According to r2SCAN, Na2GaBO4 (I-4) has a ΔE_f of -2.20 eV/atom. According to HSE06, Ca2YTaO6 (R-3) has a computed smallest direct band-gap energy E_g,dir of 5.66 eV, a density of 5.53 g cm⁻³ and a decomposition energy ΔE_d (compound minus competing phases) of 29 meV/atom. At the r2SCAN level, Co2MnCrO6(OH)2 (P1) shows a density of 5.36 g cm⁻³, a decomposition energy ΔE_d (compound minus competing phases) of 39 meV/atom and a cohesive energy of the solid of 4.68 eV/atom. According to r2SCAN+rVV10, RbCo2TeO6 (C2, no. 5) has a ΔE_f of -1.40 eV/atom.